Simulation summary

Formula & Space group & Case & Theory & Remark & Result \\
\hline
K & Cmcm & lattice parameters a < b < c & r²SCAN + Boltzmann transport with electron-phonon scattering & this method missed its lab check on Hall coefficients for a constant mean free path; in the main functional it relaxed into a higher symmetry & ordinary weak-field Hall coefficient at 295 K (negative if electron-like) (field along a) -4.80 ×10⁻¹⁰ m³/C; ordinary weak-field Hall coefficient at 295 K (negative if electron-like) (field along b) -4.80 ×10⁻¹⁰ m³/C; ordinary weak-field Hall coefficient at 295 K (negative if electron-like) (field along c) -4.80 ×10⁻¹⁰ m³/C; ordinary weak-field Hall coefficient at 295 K (negative if electron-like) (averaged over directions) -4.80 ×10⁻¹⁰ m³/C; phonon-limited Hall mobility at 295 K (from the means over directions) 150 cm²/(V s) \\
Ta5Ge3B & P6_3/mcm & r2SCAN-relaxed structure & r²SCAN + spin-orbit coupling + Boltzmann transport with a constant mean free path & the same calculation in r2SCAN missed its lab check; a component's sign depends on the scattering that is assumed & ordinary weak-field Hall coefficient at 295 K (negative if electron-like) (field along a) -2.99 ×10⁻¹⁰ m³/C; ordinary weak-field Hall coefficient at 295 K (negative if electron-like) (field along c) 0.651 ×10⁻¹⁰ m³/C; ordinary weak-field Hall coefficient at 295 K (negative if electron-like) (averaged over directions) -1.78 ×10⁻¹⁰ m³/C \\
Cu2HfIn & Fm-3m & - & RPBE + Boltzmann transport with electron-phonon scattering & the same calculation in r2SCAN missed its lab check on Hall coefficients for a constant mean free path & ordinary weak-field Hall coefficient at 295 K (negative if electron-like) -3.13 ×10⁻¹⁰ m³/C; phonon-limited Hall mobility at 295 K 23 cm²/(V s) \\
Ni5Ge3 & C2/c & DFT structure at the r2SCAN level, a axis longest and c shortest & r²SCAN + Boltzmann transport with a constant mean free path & this method missed its lab check; the bands' parts of the mean Hall coefficient nearly cancel, so unequal scattering could change even its sign & ordinary weak-field Hall coefficient at 295 K (negative if electron-like) (averaged over directions) 0.489 ×10⁻¹⁰ m³/C \\